Formula & Space group & System & Theory & Maximum PM-phase persistent d-shell moment [μ_B] & Maximum instantaneous local moment of a d shell [μ_B] \\
\hline
MnFe3 & P4/mmm & (110) surface, 7.8 Å film & PBEsol+DMFT & 3.083 & 3.374 \\
Cr4SnS8 & F-43m & (001) surface, 5.0 Å film & PBEsol+DMFT & 3.077 & 3.304 \\
orthorhombic MnCo2NiPt4 intermetallic & Fmm2 & - & PBEsol+DMFT & 3.874 & 3.992 \\
CrFe2AlB4 & Pmmm & Ge substituting for Al, 1 in 4 & PBEsol+DMFT & 0.807 & 1.937 \\